| formula | case | theory | remark | log10 of the uptake rate on TiSi2(001) over that on HfO2 (150 °C) | log10 of the uptake rate on TiSi2(001) over that on HfO2 (250 °C) |
|---|---|---|---|---|---|
| bare C54-TiSi2(001) versus amorphous HfO2 with 6.7 OH per nm² | initial uptake of tetrakis(dimethylamido)hafnium after the inhibitor butanal (100 Pa; a full layer wherever it stays), precursor at 10 Pa | transition-state theory on optB88-vdW//r2SCAN+rVV10 (no better than guessing on published processes) | r2SCAN+rVV10 missed its lab check on sticking probabilities; first steps on ideal surfaces, not a film's selectivity; one patch of a glass that a learned potential made; the slab has a lower form; this approach missed its lab check on selectivity; uptake on HfO2 is rough; uptake on TiSi2(001) is rough | -8.8 | -9.2 |